First-principles data

Calculations on K2Al(IO3)6 [R-3] with r2SCAN yield an I–O nearest-neighbor distance of 1.80 Å, an Al–O nearest-neighbor distance of 1.90 Å and a K–O nearest-neighbor distance of 2.84 Å.

Calculations on Ir3Ga2B [Pmm2] with r2SCAN yield an Ir–B nearest-neighbor distance of 2.18 Å and an Ir–Ga nearest-neighbor distance of 2.58 Å.

Calculations on ScPd6Pb [P4/mmm] with r2SCAN yield a smallest palladium–palladium separation d_min of 2.80 Å, a Sc–Pd nearest-neighbor distance of 2.80 Å and a Pd–Pb nearest-neighbor distance of 2.84 Å.

With r2SCAN, we obtain for Fe2RhPt8 [C2/m] a Fe–Pt nearest-neighbor distance of 2.67 Å and a Rh–Pt nearest-neighbor distance of 2.74 Å.

Calculations on Mn5As [Cmmm] with r2SCAN yield a smallest manganese–manganese separation d_min of 2.69 Å and a Mn–As nearest-neighbor distance of 2.71 Å.

Calculations on Ca2Pd4AuSn3 [P-4m2] with r2SCAN yield a Pd–Sn nearest-neighbor distance of 2.58 Å, a Pd–Au nearest-neighbor distance of 2.76 Å and a Ca–Pd nearest-neighbor distance of 3.18 Å.

Calculations on Tl6SeSF2 [P1] with r2SCAN+rVV10 yield a Tl–F nearest-neighbor distance of 2.54 Å, a Tl–S nearest-neighbor distance of 2.87 Å and a Tl–Se nearest-neighbor distance of 2.97 Å.

With r2SCAN, we obtain for Ba2PdCu3Ge4 [P-4m2] a Cu–Ge nearest-neighbor distance of 2.53 Å, a Pd–Ge nearest-neighbor distance of 2.53 Å and a Ba–Ge nearest-neighbor distance of 3.41 Å.